[DFT-r2SCAN] As3GaIn3N (010) (Cm, No. 8), 4.0 Å film: calculated band gap = 2.00 eV
[DFT-r2SCAN] Lu2O7SeV2 (P1, No. 1), middle pair: lattice constant a = 6.572 Å, lattice constant b = 6.612 Å, lattice constant c = 7.966 Å, shortest distance between the two Se atoms = 3.892 Å
[r2SCAN0] SrCaAl4O8 (Imm2), neutral O vacancy (site 2 of 3), 42-atom cell: calculated widest gap near the Fermi level = 4.890 eV, calculated gap between filled and empty levels = 4.890 eV
[MACE-MPA-0 (machine-learned potential)] AgAuCuIn4 (P1, No. 1): energy of mixing from AuAg2In4 and AuCu2In4 in the C2/m structure = 14.32 meV/atom